Computed values

LaIrAl [Pbcm] | DFT-r2SCAN | N(E<sub>F</sub>) 0.45 per eV per atom
Sn(PF<sub>6</sub>)F [P1] | r²SCAN+rVV10 | F 2p orbital occupancy per atom 5.5 | barycentre of the filled part of the F 2p band referenced to the valence band edge E<sub>v</sub> -3.86 eV